First-principles data

Compound; Space group; Case; Functional; Remark; Result
YCuMoWO8; P1; -; PBEsol; -; volume 12.6 Å³/atom
NbMo3Se4Te4; P3m1, trigonal; Cr replacing Mo (CrMo) (next to 6 Se), 1 in 9; rVV10; doubtful: a missing or small moment may come from starting with too little spin, or none; net magnetic moment of the simulation cell (spin only) 0.018 Bohr magnetons
(001) Mg2Si surface; Pnma, orthorhombic; 12.0 Å film; HSE06; doubtful: it includes the strain energy of another functional's geometry; surface energy σ 0.80 J/m^2
Ni2In3; P-3m1, trigonal; Zr replacing In (ZrIn) (11-fold site), 1 in 27; r2SCAN; doubtful; substitution energy -0.27 eV
Mg6PtGa2; P-62m; Cu substituting for Pt, 25% Cu; HSE06; -; density of states within about 0.4 eV of the Fermi energy 0.296 states/eV per atom
Sc4Co3Zn; P4/mmm; Cd substituting for Zn, 1 in 4; r2SCAN; -; "lattice constant a 3.168 Å; lattice parameter c 13.21 Å; average of the 14 shortest interatomic distances from the doping site 3.096 Å; volumetric strain based on volume per atom 1.558 %"
Mo3PdSe8; R-3, rhombohedral; -; HSE06; -; E_form -0.33 eV atom⁻¹
SrAu3Si2; C2/m, monoclinic; -; PBEsol; -; bulk elastic modulus 94 GPa
NbCu2; -; thin (110)-oriented layer, about 10 Å thick ({100} on the underlying cubic axes), with Ru for the outermost Cu; PBEsol; -; WF 4.83 eV
Ni2Zn2Ge; -; (10-10) film, about 14 Å thick (on the ordered crystal's own axes); PBEsol; -; density of states within about 0.2 eV of the Fermi energy 0.456 states/eV per atom
CaMnGe2O7; C2, monoclinic; Cl replacing O (ClO) (site 2 of 4), 1 in 21; r2SCAN; -; "net magnetic moment of the simulation cell (spin only) 10 Bohr magnetons; maximum atom-resolved spin moment 3.311 Bohr magnetons"
Y3CuO; Cmcm, orthorhombic; -; PBEsol; -; density of states within about 0.4 eV of the Fermi energy 0.768 states/eV per atom
Nb3MoN4; Amm2, orthorhombic; C replacing N (CN) (next to 1 Mo and 5 Nb), 25% C; HSE06; -; density of states within about 0.4 eV of the Fermi energy 0.084 states/eV per atom
CaPbO3; Pnma; (100) surface, 5.9 Å film; MACE-MPA-0 (machine-learned potential); -; surface energy σ 0.83 J/m^2
In5Al2As4Sb3; Cm, monoclinic; -; GW (G0W0@r2SCAN); -; "calculated widest band gap in the vicinity of the Fermi level 0.459 eV; calculated energy gap between occupied and unoccupied states 0.459 eV"
Nb3Te4; P63/m, hexagonal; Mo replacing Nb (MoNb), 1 in 12; BEEF-vdW; -; density of states within about 0.4 eV of the Fermi energy 0.447 states/eV per atom
Ta2Mo2Se5Te3; P3m1; I substituting for Te (site 1 of 3), 1 in 9; r2SCAN+rVV10; doubtful; "spin polarization near the Fermi level -0.79 %; net magnetic moment of the simulation cell (spin only) 2.451 Bohr magnetons"
(11-20) V4GeSiN2 surface; P-6m2, hexagonal; 5.9 Å film; PBEsol; -; surface energy σ 2.25 J/m^2
Rb2CaAgF6; P4/mmm, tetragonal; neutral vacancy on the F sublattice (VF) (next to 2 Ca), 30-atom cell, from the pure elements; PBEsol; -; E_f 2.74 eV
Sr2ZnNSb; P21/m, monoclinic; neutral Sb antisite on the Zn site (SbZn), 30-atom cell; r2SCAN; -; "average outward relaxation of the first-neighbor shell around the defect 0.100 Å; maximum change in position of a host atom 0.379 Å"
tetragonal Ba2MgSi2O7; -; -; PBEsol; -; me* 0.44 m_0
damiaoite (PtIn2); -; Hf replacing In (HfIn), 1 in 16; BLYP; -; density of states within about 0.4 eV of the Fermi energy 0.453 states/eV per atom
Sc2InC; R-3m; Sn substituting for In, 1 in 7; LDA; -; density of states within about 0.4 eV of the Fermi energy 0.552 states/eV per atom
Cd2HgS2Te; Imm2, orthorhombic; neutral S antisite on the Te site (STe), 30-atom cell; MS2; -; "calculated widest band gap in the vicinity of the Fermi level 0.369 eV; calculated energy gap between occupied and unoccupied states 0.369 eV"